* Rb₅AuSe₂ (I4/mcm): hybrid DFT (HSE06) calculated smallest direct band-gap energy E_g,dir 0.90 eV, calculated E_g (with SOC) 0.84 eV